Simulation summary

yttrium monoaluminate (P3m1)
functional: HSE06+BSE
RI at 589 nm (incl. excitons): 2.021
expt.: YAlO3 (Pnma): refractive index = 1.95 (single crystal, at 370 nm, Ce-activated)

Li₂SiS₃ (Cc)
functional: HSE06+BSE
RI at 589 nm (incl. excitons): 2.326